Computed values

formula	symmetry	system	theory	remark	result
HfZrO4	Pc	W on Hf's site next to interstitial O, polar orthorhombic phase, Hf and Zr in alternate (001) planes, charge -1, spin 1/2, about C1 symmetry, nucleus: O with 1 W at 2.10 Å, 2 Zr at 2.22 to 2.38 Å and 1 Hf at 2.31 Å, 2.1 Å from the atom with the most spin	HSE06	the sign means little, as η is near 1	¹⁷O CQ 1.63 MHz; EFG asymmetry parameter η 0.90
hafnium silicate (HfSiO4)	I4_1/amd	Zn on the Hf site, charge -1, spin 1/2, about Cs symmetry, nucleus: O with 1 Si at 1.57 Å and 1 Hf at 2.09 Å, 2.54 Å from the atom with the most spin	r2SCAN on HSE06 geometries	this charge is never the stable one; the sign means little, as η is near 1	¹⁷O CQ 3.28 MHz
MgO	Fm-3m	Na on Mg's site next to Ti on Mg's site, charge 0, spin 1/2, about Cs symmetry, nucleus: O with 1 Ti at 2.10 Å and 5 Mg at 2.12 to 2.13 Å, 2.1 Å from the atom with the most spin, mean of 2 alike	r2SCAN on HSE06 geometries	-	¹⁷O CQ 0.82 MHz; Voronoi atomic spin population ρ 0.029 electrons
alpha-alumina	R-3c	complex formed by Hf on the Al site and Zr on the Al site, charge +1, spin 1/2, about C3 symmetry, nucleus: O with 3 Al at 1.84 to 1.99 Å and 1 Zr at 2.02 Å, 2.02 Å from the atom with the most spin, mean of 3 alike	PBEsol on HSE06 geometries	the sign means little, as η is near 1	¹⁷O CQ 2.45 MHz
antiferrodistortive strontium titanate	-	Tc on the Ti site, charge +2, spin 1/2, about C1 symmetry, nucleus: O with 1 Tc at 1.87 Å, 1 Ti at 2.13 Å and 2 Sr at 2.73 to 2.75 Å, 1.87 Å from the atom with the most spin	PBEsol on HSE06 geometries	some of the distortion may be the host's own; the sign means little, as η is near 1	¹⁷O CQ 2.36 MHz
beta-gallium oxide	C2/m	Li on the Ga site, charge 0, spin 1, on the Ga site with 4 O at a mean 1.84 Å, about C1 symmetry, nucleus: O with 3 Ga at 1.85 to 2.00 Å, 4.93 Å from the atom with the most spin	r2SCAN on HSE06 geometries	-	¹⁷O CQ 2.81 MHz; Voronoi atomic spin population ρ 0.156 electrons
α-quartz silica	P3_221	complex formed by Hf on the Si site and N on the O site, charge +1, spin 1, about C1 symmetry, nucleus: O with 1 Si at 1.62 Å and 1 Hf at 1.91 Å, 2.73 Å from the atom with the most spin	r2SCAN on HSE06 geometries	-	¹⁷O CQ -2.39 MHz; Voronoi atomic spin population ρ 0.046 electrons
baddeleyite (zirconia)	-	complex formed by N on the O site and Sc on the Zr site, charge +1, spin 1/2, on the O site with 3 Zr at a mean 2.09 Å, about C1 symmetry, nucleus: O with 1 N at 1.38 Å, 1 Sc at 2.27 Å and 2 Zr at 2.28 Å, 1.38 Å from the atom with the most spin	r2SCAN on HSE06 geometries	-	¹⁷O CQ -11.5 MHz; Voronoi atomic spin population ρ 0.121 electrons